When the (110) surface of Ni8P (I4/mmm) (10.3 Å film) is calculated with PBEsol+DMFT, the maximum PM-phase persistent d-shell moment is 0.342 μ_B, the max. instantaneous d moment is 1.024 μ_B and the mass enhancement m*/m is 2.034.
When the (100) surface of Ti6Ni2N (C2/m) (5.0 Å film) is calculated with PBEsol+DMFT, the maximum PM-phase persistent d-shell moment is 0.304 μ_B, the max. instantaneous d moment is 1.699 μ_B and the mass enhancement m*/m is 1.378.
When tetragonal FeCoAl2 (P4/mmm) is calculated with PBEsol+DMFT, the maximum PM-phase persistent d-shell moment is 0.459 μ_B and the max. instantaneous d moment is 1.661 μ_B.
When rhombohedral SrNiH6 (R-3m) is calculated with PBEsol+DMFT, the maximum PM-phase persistent d-shell moment is 0.019 μ_B and the max. instantaneous d moment is 0.924 μ_B.
We ran PBEsol+DMFT on a (110) slab of tetragonal TiIrO4 (I4_1md) (t_film = 4.6 Å) and found that its maximum PM-phase persistent d-shell moment is 0.000 μ_B, its max. instantaneous d moment is 1.192 μ_B and its mass enhancement m*/m is 1.003.
When substitutional In on the Al site in trigonal CoAgAl2 (P-3m1) (site fraction 1/18) is calculated with PBEsol+DMFT, the maximum PM-phase persistent d-shell moment is 0.385 μ_B and the max. instantaneous d moment is 1.388 μ_B.
When cubic TiCrMnAl (F-43m) is calculated with PBEsol+DMFT, the maximum PM-phase persistent d-shell moment is 2.318 μ_B and the max. instantaneous d moment is 2.913 μ_B.
We ran PBEsol+DMFT on Si substituting for Pt in L12 PtNi3 (Pm-3m) (1 in 8) and found that its maximum PM-phase persistent d-shell moment is 0.309 μ_B and its max. instantaneous d moment is 1.056 μ_B.
When cubic Li2RhGa (F-43m) is calculated with PBEsol+DMFT, the maximum PM-phase persistent d-shell moment is 0.000 μ_B and the max. instantaneous d moment is 1.087 μ_B.
When substitutional As on the vanadium site in orthorhombic MgVO3 (Cmcm) (site fraction 1/6) is calculated with PBEsol+DMFT, the maximum PM-phase persistent d-shell moment is 1.013 μ_B and the max. instantaneous d moment is 1.589 μ_B.
When substitutional Co on the Ni site in Heusler VNi2Al (site fraction 1/16) is calculated with PBEsol+DMFT, the maximum PM-phase persistent d-shell moment is 0.597 μ_B and the max. instantaneous d moment is 1.973 μ_B.
When tetragonal dinickel boride (Ni2B) (I4/mcm) is calculated with PBEsol+DMFT, the maximum PM-phase persistent d-shell moment is 0.070 μ_B and the max. instantaneous d moment is 1.039 μ_B.
When substitutional Sb on the Si site in hexagonal Co3Si (P6_3/mmc) (site fraction 1/6) is calculated with PBEsol+DMFT, the maximum PM-phase persistent d-shell moment is 0.317 μ_B and the max. instantaneous d moment is 1.450 μ_B.
We ran PBEsol+DMFT on a (110) slab of tetragonal MnFeAl (I4mm) (t_film = 9.4 Å) and found that its maximum PM-phase persistent d-shell moment is 1.637 μ_B, its max. instantaneous d moment is 2.540 μ_B and its mass enhancement m*/m is 2.446.
We ran PBEsol+DMFT on substitutional N on the C site in hexagonal Mn2ZnC (P6_3/mmc) (12.5% N doping) and found that its maximum PM-phase persistent d-shell moment is 1.675 μ_B and its max. instantaneous d moment is 2.479 μ_B.
We ran PBEsol+DMFT on substitutional Ni on the Fe site in tetragonal FePt3 (P4/mmm) (site fraction 1/8) and found that its maximum PM-phase persistent d-shell moment is 2.916 μ_B and its max. instantaneous d moment is 3.055 μ_B.